DFT results

Within r2SCAN meta-GGA, an In atom (neighbours O at 2.06, 2.06 and 2.11 Å; H at 1.73 Å; nearest metal Zn at 3.17 Å; 1.73 Å from the defect) at an O vacancy holding two H (charge 0; as two H on metals; the missing O was bonded to 4 In; nearest metals In at 2.1 Å, In at 2.2 Å, In at 2.6 Å, In at 2.6 Å and In at 3.3 Å) in In-Ga-Zn oxide (amorphous, 4:2:3 metal atomic ratio) (remark: not checked against measurements; a learned potential made the glass; with the core hole its sign may differ) is found to have an initial-state In 1s binding-energy shift (relative to its element's mean in the defect-free film) of 0.18 eV and an initial-state In 1s binding-energy shift (relative to the same atom without the defect) of 0.43 eV. Within r2SCAN meta-GGA, an In atom (bonded to 6 O; 3.82 Å from the defect) at interstitial H (charge +1; as a hydroxyl; nearest metals In at 2.5 Å, In at 2.6 Å, In at 2.9 Å, In at 3.1 Å and In at 3.3 Å) in In2O3 with an amorphous structure (remark: not checked against measurements; a learned potential made the glass; the structure isn't a minimum in HSE06; without the cell's charged background, about 0.2 eV higher per unit of positive charge; with the core hole its sign may differ) is found to have an initial-state In 1s binding-energy shift (relative to its element's mean in the defect-free film) of -0.08 eV and an initial-state In 1s binding-energy shift (relative to the same atom without the defect) of -0.08 eV. Within r2SCAN meta-GGA, an In atom (bonded to 5 O; 3.01 Å from the defect) at interstitial H (charge -1; as a hydroxyl; nearest metals Zn at 2.3 Å, Zn at 2.4 Å, In at 2.7 Å, Zn at 2.7 Å and Zn at 2.8 Å) in amorphous ternary oxide containing indium and zinc in a mole ratio of 1 to 3 (remark: not checked against measurements; a learned potential made the glass; it may ionize in a larger cell; metals trap two of the electrons, and in HSE06 such forms are almost never as stable as charge +1; without the cell's charged background, about 0.2 eV higher per unit of positive charge; with the core hole its sign may differ) is found to have an initial-state In 1s binding-energy shift (relative to its element's mean in the defect-free film) of -0.05 eV and an initial-state In 1s binding-energy shift (relative to the same atom without the defect) of 0.09 eV. An In atom (bonded to 6 O; to 5 O without the defect; 3.44 Å from the defect) at interstitial H (charge -1; as a hydroxyl; nearest metals Zn at 2.3 Å, Zn at 2.3 Å, Zn at 2.5 Å, In at 2.6 Å and Ga at 2.7 Å) in In-Ga-Zn oxide (amorphous, 5:1:6 metal atomic ratio) was studied in r2SCAN meta-GGA (remark: not checked against measurements; a learned potential made the glass; it may ionize in a larger cell; metals trap two of the electrons, and in HSE06 such forms are almost never as stable as charge +1; includes a lasting rearrangement of the glass; without the cell's charged background, about 0.2 eV higher per unit of positive charge; with the core hole its sign may differ), where its initial-state In 1s binding-energy shift (relative to its element's mean in the defect-free film) equals -0.27 eV and its initial-state In 1s binding-energy shift (relative to the same atom without the defect) equals -0.31 eV. An In atom (bonded to 6 O; 2.63 Å from the defect) at interstitial H (charge -1; as a hydroxyl; nearest metals In at 2.6 Å, In at 2.8 Å, In at 2.9 Å, Ga at 3.0 Å and In at 3.1 Å) in amorphous In-Ga-Zn oxide (In:Ga:Zn = 2:2:1) was studied in r2SCAN meta-GGA (remark: not checked against measurements; a learned potential made the glass; the structure isn't a minimum in HSE06; metals trap two of the electrons, and in HSE06 such forms are almost never as stable as charge +1; includes a lasting rearrangement of the glass; without the cell's charged background, about 0.2 eV higher per unit of positive charge; with the core hole its sign may differ), where its initial-state In 1s binding-energy shift (relative to its element's mean in the defect-free film) equals -0.01 eV and its initial-state In 1s binding-energy shift (relative to the same atom without the defect) equals 0.25 eV. Within r2SCAN meta-GGA, an In atom (with a share of the trapped electrons; neighbours O at 2.14, 2.18, 2.29 and 2.54 Å; nearest metal In at 2.86 Å; 1.94 Å from the defect) at an O vacancy (charge 0; the missing O was bonded to 3 In; nearest metals In at 1.9 Å, In at 2.1 Å, In at 2.4 Å, Ga at 3.3 Å and Ga at 3.6 Å) in amorphous InGaZnO4 of low density (4.75 g/cm³) (remark: not checked against measurements; a learned potential made the glass; with the core hole its sign may differ) is found to have an initial-state In 1s binding-energy shift (relative to its element's mean in the defect-free film) of 0.89 eV and an initial-state In 1s binding-energy shift (relative to the same atom without the defect) of 0.73 eV. An In atom (neighbours O at 2.02, 2.07, 2.17, 2.22, 2.35 and 2.49 Å; nearest metal In at 3.09 Å; 2.64 Å from the defect) at interstitial H (charge +1; as a hydroxyl; nearest metals Ga at 2.4 Å, In at 2.6 Å, In at 2.9 Å, In at 2.9 Å and In at 3.1 Å) in In-Ga-Zn oxide (amorphous, 3:2:1 metal atomic ratio) was studied in r2SCAN meta-GGA (remark: not checked against measurements; a learned potential made the glass; includes a lasting rearrangement of the glass; without the cell's charged background, about 0.2 eV higher per unit of positive charge; with the core hole its sign may differ), where its initial-state In 1s binding-energy shift (relative to its element's mean in the defect-free film) equals 0.25 eV and its initial-state In 1s binding-energy shift (relative to the same atom without the defect) equals 0.51 eV. An In atom (bonded to 6 O; 3.85 Å from the defect) at an O vacancy (charge 0; the missing O was bonded to 1 In, 2 Ga and 1 Zn; nearest metals In at 1.4 Å, Ga at 1.8 Å, Zn at 2.5 Å, Ga at 2.5 Å and Ga at 3.5 Å) in In-Ga-Zn oxide (amorphous, 1:2:1 metal atomic ratio) was studied in r2SCAN meta-GGA (remark: not checked against measurements; a learned potential made the glass; with the core hole its sign may differ), where its initial-state In 1s binding-energy shift (relative to its element's mean in the defect-free film) equals -0.47 eV and its initial-state In 1s binding-energy shift (relative to the same atom without the defect) equals 0.15 eV. Within r2SCAN meta-GGA, an In atom (bonded to 5 O; 3.88 Å from the defect) at interstitial H (charge -1; as H on metal; nearest metals Zn at 1.7 Å, Zn at 1.8 Å, In at 2.2 Å, Zn at 3.3 Å and Zn at 3.3 Å) in amorphous In-Zn oxide (In:Zn = 1:1) (remark: not checked against measurements; a learned potential made the glass; usually not the lowest form at this charge; includes a lasting rearrangement of the glass; without the cell's charged background, about 0.2 eV higher per unit of positive charge; with the core hole its sign may differ) is found to have an initial-state In 1s binding-energy shift (relative to its element's mean in the defect-free film) of 0.09 eV and an initial-state In 1s binding-energy shift (relative to the same atom without the defect) of 0.15 eV. An In atom (bonded to 6 O; to 5 O without the defect; 2.70 Å from the defect) at interstitial H (charge +1; as a hydroxyl; nearest metals In at 2.7 Å, In at 2.8 Å, In at 2.9 Å, In at 3.0 Å and In at 3.1 Å) in In-Ga-Zn oxide (amorphous, 4:1:1 metal atomic ratio) was studied in r2SCAN meta-GGA (remark: not checked against measurements; a learned potential made the glass; includes a lasting rearrangement of the glass; without the cell's charged background, about 0.2 eV higher per unit of positive charge; with the core hole its sign may differ), where its initial-state In 1s binding-energy shift (relative to its element's mean in the defect-free film) equals 0.22 eV and its initial-state In 1s binding-energy shift (relative to the same atom without the defect) equals -0.12 eV. Within r2SCAN meta-GGA, an In atom (bonded to 5 O; 3.99 Å from the defect) at an O vacancy holding two H (charge 0; as two H on metals; the missing O was bonded to 3 In and 1 Ga; nearest metals Ga at 1.9 Å, In at 2.3 Å, In at 2.3 Å, In at 2.4 Å and In at 3.5 Å) in In-Ga-Zn oxide (amorphous, 5:1:3 metal atomic ratio) (remark: not checked against measurements; a learned potential made the glass; with the core hole its sign may differ) is found to have an initial-state In 1s binding-energy shift (relative to its element's mean in the defect-free film) of 0.22 eV and an initial-state In 1s binding-energy shift (relative to the same atom without the defect) of 0.05 eV. Within r2SCAN meta-GGA, an In atom (bonded to 6 O; 2.92 Å from the defect) at an O vacancy holding two H (charge +2; as one H on metal and a hydroxyl; the missing O was bonded to 4 In; nearest metals In at 2.1 Å, In at 2.2 Å, In at 2.7 Å, In at 3.1 Å and In at 3.5 Å) in amorphous ternary oxide containing indium and zinc in a mole ratio of 2 to 1 (remark: not checked against measurements; a learned potential made the glass; without the cell's charged background, about 0.2 eV higher per unit of positive charge; with the core hole its sign may differ) is found to have an initial-state In 1s binding-energy shift (relative to its element's mean in the defect-free film) of -0.03 eV and an initial-state In 1s binding-energy shift (relative to the same atom without the defect) of 0.14 eV. Within r2SCAN meta-GGA, an In atom (with a share of the trapped electrons; neighbours O at 2.10, 2.20, 2.30 and 2.40 Å; nearest metal Zn at 2.68 Å; 4.08 Å from the defect) at interstitial H (charge -1; as a hydroxyl; nearest metals Ga at 2.4 Å, Zn at 2.5 Å, Zn at 2.6 Å, Ga at 2.8 Å and Ga at 3.0 Å) in In-Ga-Zn oxide (amorphous, 1:1:4 metal atomic ratio) (remark: not checked against measurements; a learned potential made the glass; it may ionize in a larger cell; metals trap two of the electrons, and in HSE06 such forms are almost never as stable as charge +1; without the cell's charged background, about 0.2 eV higher per unit of positive charge; with the core hole its sign may differ) is found to have an initial-state In 1s binding-energy shift (relative to its element's mean in the defect-free film) of -0.07 eV and an initial-state In 1s binding-energy shift (relative to the same atom without the defect) of -0.06 eV. Within r2SCAN meta-GGA, an In atom (with a share of the trapped electrons; neighbours O at 2.13, 2.24 and 2.24 Å; nearest metal In at 2.82 Å; 2.6 Å from the defect) at interstitial H (charge -1; as a hydroxyl; nearest metals Ga at 2.4 Å, Ga at 2.5 Å, In at 2.6 Å, Ga at 2.7 Å and In at 2.9 Å) in In-Ga-Zn oxide (amorphous, 1:4:1 metal atomic ratio) (remark: not checked against measurements; a learned potential made the glass; metals trap two of the electrons, and in HSE06 such forms are almost never as stable as charge +1; includes a lasting rearrangement of the glass; without the cell's charged background, about 0.2 eV higher per unit of positive charge; with the core hole its sign may differ) is found to have an initial-state In 1s binding-energy shift (relative to its element's mean in the defect-free film) of 0.45 eV and an initial-state In 1s binding-energy shift (relative to the same atom without the defect) of 0.25 eV. An In atom (bonded to 5 O and 1 H; to 5 O without the defect; 2.44 Å from the defect) at interstitial H (charge -1; as H on metal; nearest metals In at 1.9 Å, In at 1.9 Å, In at 2.4 Å, Zn at 2.7 Å and In at 3.0 Å) in amorphous In-Ga-Zn oxide (In:Ga:Zn = 10:1:1) was studied in r2SCAN meta-GGA (remark: not checked against measurements; a learned potential made the glass; usually not the lowest form at this charge; without the cell's charged background, about 0.2 eV higher per unit of positive charge; with the core hole its sign may differ), where its initial-state In 1s binding-energy shift (relative to its element's mean in the defect-free film) equals 0.04 eV and its initial-state In 1s binding-energy shift (relative to the same atom without the defect) equals -0.03 eV. An In atom (with a share of the trapped electrons; neighbours O at 2.18, 2.18, 2.18 and 2.21 Å; nearest metal In at 2.82 Å; 1.88 Å from the defect) at an O vacancy holding one H (charge -1; as H on metal; the missing O was bonded to 2 In and 1 Ga; nearest metals In at 1.4 Å, In at 1.9 Å, Ga at 2.2 Å, In at 3.4 Å and In at 3.4 Å) in amorphous In-Ga oxide (In:Ga = 2:1) was studied in r2SCAN meta-GGA (remark: not checked against measurements; a learned potential made the glass; metals trap two of the electrons, and in HSE06 such forms are almost never as stable as charge +1; without the cell's charged background, about 0.2 eV higher per unit of positive charge; with the core hole its sign may differ), where its initial-state In 1s binding-energy shift (relative to its element's mean in the defect-free film) equals 0.27 eV and its initial-state In 1s binding-energy shift (relative to the same atom without the defect) equals 0.59 eV. Within r2SCAN meta-GGA, an In atom (bonded to 6 O; 3.69 Å from the defect) at interstitial H (charge -1; as H on metal; nearest metals Ga at 1.6 Å, In at 2.1 Å, Ga at 2.9 Å, Ga at 3.3 Å and Ga at 3.7 Å) in In-Ga-Zn oxide (amorphous, 2:1:1 metal atomic ratio) (remark: not checked against measurements; a learned potential made the glass; usually not the lowest form at this charge; includes a lasting rearrangement of the glass; without the cell's charged background, about 0.2 eV higher per unit of positive charge; with the core hole its sign may differ) is found to have an initial-state In 1s binding-energy shift (relative to its element's mean in the defect-free film) of -0.10 eV and an initial-state In 1s binding-energy shift (relative to the same atom without the defect) of -0.03 eV. Within r2SCAN meta-GGA, an In atom (bonded to 6 O; to 5 O without the defect; 2.77 Å from the defect) at interstitial H (charge -1; as a hydroxyl; nearest metals In at 2.7 Å, In at 2.8 Å, In at 2.9 Å, Ga at 2.9 Å and Zn at 3.1 Å) in In-Ga-Zn oxide (amorphous, 3:1:1 metal atomic ratio) (remark: not checked against measurements; a learned potential made the glass; it may ionize in a larger cell; metals trap two of the electrons, and in HSE06 such forms are almost never as stable as charge +1; includes a lasting rearrangement of the glass; without the cell's charged background, about 0.2 eV higher per unit of positive charge; with the core hole its sign may differ) is found to have an initial-state In 1s binding-energy shift (relative to its element's mean in the defect-free film) of -0.07 eV and an initial-state In 1s binding-energy shift (relative to the same atom without the defect) of 0.27 eV. An In atom (bonded to 5 O; to 6 O without the defect; 2.68 Å from the defect) at an O vacancy (charge +2; the missing O was bonded to 4 In; nearest metals In at 2.1 Å, In at 2.2 Å, In at 2.5 Å, In at 2.7 Å and Ga at 3.7 Å) in amorphous In-Ga oxide (In:Ga = 1:1) was studied in r2SCAN meta-GGA (remark: not checked against measurements; a learned potential made the glass; without the cell's charged background, about 0.2 eV higher per unit of positive charge; with the core hole its sign may differ), where its initial-state In 1s binding-energy shift (relative to its element's mean in the defect-free film) equals 0.60 eV and its initial-state In 1s binding-energy shift (relative to the same atom without the defect) equals 0.07 eV. Within r2SCAN meta-GGA, an In atom (neighbours O at 2.07, 2.09, 2.14, 2.19 and 2.24 Å; nearest metal In at 3.04 Å) in amorphous In-Ga-Zn oxide (In:Ga:Zn = 1:1:2) (defect-free, quenched sample 3) (remark: not checked against measurements; a learned potential made the glass) is found to have an initial-state In 1s binding-energy shift (relative to its element's mean in the defect-free film) of 0.14 eV. Within r2SCAN meta-GGA, an In atom (with a share of the trapped electrons; neighbours O at 2.13, 2.15 and 2.36 Å; nearest metal Ga at 2.79 Å; 1.96 Å from the defect) at an O vacancy holding one H (charge -1; as H on metal; the missing O was bonded to 2 In and 1 Ga; nearest metals Ga at 1.5 Å, In at 2.0 Å, In at 2.4 Å, Ga at 3.0 Å and Ga at 3.4 Å) in amorphous ternary oxide containing indium and gallium in a mole ratio of 1 to 2 (remark: not checked against measurements; a learned potential made the glass; metals trap two of the electrons, and in HSE06 such forms are almost never as stable as charge +1; without the cell's charged background, about 0.2 eV higher per unit of positive charge; with the core hole its sign may differ) is found to have an initial-state In 1s binding-energy shift (relative to its element's mean in the defect-free film) of -0.15 eV and an initial-state In 1s binding-energy shift (relative to the same atom without the defect) of -0.26 eV. An In atom (bonded to 5 O; 2.70 Å from the defect) at interstitial H (charge +1; as a hydroxyl; nearest metals In at 2.4 Å, Ga at 2.6 Å, In at 2.7 Å, In at 2.9 Å and Ga at 3.2 Å) in amorphous In-Ga oxide (In:Ga = 3:1) was studied in r2SCAN meta-GGA (remark: not checked against measurements; a learned potential made the glass; without the cell's charged background, about 0.2 eV higher per unit of positive charge; with the core hole its sign may differ), where its initial-state In 1s binding-energy shift (relative to its element's mean in the defect-free film) equals 0.47 eV and its initial-state In 1s binding-energy shift (relative to the same atom without the defect) equals 0.27 eV. An In atom (bonded to 6 O; 3.81 Å from the defect) at interstitial H (charge -1; as a hydroxyl; nearest metals In at 2.6 Å, In at 2.6 Å, Ga at 2.7 Å, Zn at 2.8 Å and In at 3.1 Å) in In-Ga-Zn oxide (amorphous, 3:1:2 metal atomic ratio) was studied in r2SCAN meta-GGA (remark: not checked against measurements; a learned potential made the glass; it may ionize in a larger cell; metals trap two of the electrons, and in HSE06 such forms are almost never as stable as charge +1; without the cell's charged background, about 0.2 eV higher per unit of positive charge; with the core hole its sign may differ), where its initial-state In 1s binding-energy shift (relative to its element's mean in the defect-free film) equals -0.36 eV and its initial-state In 1s binding-energy shift (relative to the same atom without the defect) equals -0.20 eV.